Crystal; Symmetry; Case; Method; Remark; ΔH_f [eV atom⁻¹]; measured
C40 TaSi2; P6222, no. 180; -; GGA-PBEsol; -; -0.6; formation enthalpy = -119.3 kJ/mol (hexagonal)
Hf3Ge3N4O6; Amm2; -; GGA-PBEsol; -; -1.7; -
gahnite (Al2ZnO4); -; -; PBE+D3; -; -2.7; formation enthalpy = -2071 kJ/mol (298 K)
Hf6ZrN7; C2/m, no. 12; -; GGA-PBEsol; doubtful: it includes the strain energy of another functional's geometry; -2.0; -
γ-CuI; F-43m, no. 216; -; r²SCAN; -; -0.3; formation enthalpy = -0.351 eV/atom (marshite, 298 K)
ferroelectric LiNbO3; -; -; DFT-LDA; doubtful: it includes the strain energy of another functional's geometry; -2.9; formation enthalpy = -1365.2 kJ/mol (hexagonal, 298 K)
tetrataenite (NiFe); -; -; vdW-DF2; doubtful: it includes the strain energy of another functional's geometry; 0.0; -
SnGeSe4; P2/m, no. 10; two-dimensional structure, 1L; PET-OMat-S (machine-learned potential); doubtful: it includes the strain energy of another functional's geometry; -0.2; -
YNbO4; P21, no. 4; -; GGA-PBE; -; -3.1; -
Pt2Pd2Se4Te3S; -; two-dimensional structure; GGA-PBE; -; -0.3; -
ZrTe5; Cmcm, no. 63; -; DFT-LDA; -; -0.5; -
B1 NbC; -; -; DFT-LDA; -; -0.6; formation enthalpy = -139.8 kJ/mol, or -0.7245 eV/atom (NaCl type)
GeSi2C2Sn; P3m1, no. 156; -; MACE-MPA-0 (machine-learned potential); -; 0.4; -
Li8SrCaB4O12; P2/m, no. 10; -; revPBE+D3(BJ); doubtful: it includes the strain energy of another functional's geometry; -2.5; -
Y2AlGa3N6; P1, no. 1; -; PET-OMat-S (machine-learned potential); -; -1.0; -
HfZrSi2; Pmn21; -; r²SCAN; doubtful: it includes the strain energy of another functional's geometry; -0.9; -
Lu3Pt3In2Sn; Amm2; -; r²SCAN; -; -1.1; -
MnSnSb2O8; C2/m, no. 12; -; GGA-PBE; -; -1.3; -
ZrPtSi2; Pmn21, no. 31; -; r²SCAN; doubtful: it includes the strain energy of another functional's geometry; -0.7; -
Sc3AlGa4O12; R3, no. 146; -; GGA-PBEsol; -; -2.7; -
Ta3Nb2WC6; P-62m, no. 189; -; r²SCAN; -; -0.2; -
Al5P2As3; I-4m2, no. 119; -; SCAN; doubtful: it includes the strain energy of another functional's geometry; -0.7; -
argutite (GeO2); -; -; WC; doubtful: it includes the strain energy of another functional's geometry; -1.7; formation enthalpy = -580.2 kJ/mol (crII, 298.15 K)
MgZn3Ge4Te12; Pm, no. 6; -; PET-OMAD-S (machine-learned potential); -; -0.1; -
TaGe2; P6222, no. 180; -; GGA-PBE; doubtful: it includes the strain energy of another functional's geometry; -0.2; -
Mg4TeS3; Pm-3m, no. 221; -; PET-OMAD-S (machine-learned potential); -; -1.2; -
Sr4Zr2SnPbO12; P4/m, no. 83; -; GGA-PBE; -; -2.6; -
PtNi3Al4; Cmmm, no. 65; -; PET-OMat-S (machine-learned potential); -; -0.7; -
Ge4SSe2Te; Pm, no. 6; -; MS2; doubtful: it includes the strain energy of another functional's geometry; -0.1; -
Zr3CN2; P-3m1, no. 164; -; GGA-PBEsol; -; -1.7; -
Al3GaAs2Sb2; P3m1, no. 156; -; DFT-LDA; -; -0.3; -
Sn2SiGeO8; P1, no. 1; -; r2SCAN+rVV10; doubtful: it includes the strain energy of another functional's geometry; -1.9; -